DFT results

## InGaZnO4 in a low-density amorphous state at 4.75 g/cm³, Ga atom (bonded to 4 O at 1.82 to 1.89 Å) (the higher in coupling of 2 such), pristine, quenched model 5
LAK on r²SCAN geometries results
remark: such values missed their lab check; a learned potential made the glass
⁷¹Ga NMR quadrupolar coupling parameter C_Q: 22.8 MHz